First-principles data

When CsLi3Ta4O12 (space group Im-3, no. 204) is calculated with GGA-PBEsol, the theoretical smallest direct gap is 2.457 eV.